Simulation summary

Q: What does PET-MAD-S 1.6 (machine-learned potential) give for TaRu₃Si₂ (P4/mmm)?
A: The V/N is 13.4 Å³/atom.

Task: estimate the PET-OMAD-S (machine-learned potential) result for HfZr₄Cu (P4/mmm).
Answer: V/N 20.3 Å³/atom

Q: What does HSE12+SOC give for HfAuCu (P4/nmm)?
A: The V/N is 16.8 Å³/atom.

Q: What does MS2 give for MgLaPd2Al (I-4m2)?
A: The V/N is 20.3 Å³/atom.

Q: What does DFT (r2SCAN) give for CGe₈Si₃ (P3m1)?
A: The V/N is 20.2 Å³/atom.

Q: What does BEEF-vdW give for SrCa3S4 (P4/mmm) (-0.75% uniaxial strain along [110])?
A: The V/N is 24.8 Å³/atom.

Q: What does MACE-MPA-0 (machine-learned potential) give for Au₂ZnSiSe₄ (I-4)?
A: The V/N is 24.5 Å³/atom.

Task: estimate the DFT-PBEsol result for Ta₂Se₃ (P2₁/m).
Answer: V/N 19.4 Å³/atom

Task: estimate the r2SCAN+rVV10 result for Ba₂MnZn₂As₂O₂ (I4/mmm).
Answer: V/N 19.0 Å³/atom

Task: estimate the r2SCAN+D3(BJ) result for SbPO₂F₆ (P-1).
Answer: V/N 13.9 Å³/atom

Q: What does r2SCAN+SOC give for ScTi₃ (Cmcm)?
A: The V/N is 18.8 Å³/atom.

Q: What does hybrid DFT (HSE06) give for MgRh2NiC (P4/mmm) (-1.6% biaxial strain in the (110) plane)?
A: The V/N is 11.9 Å³/atom.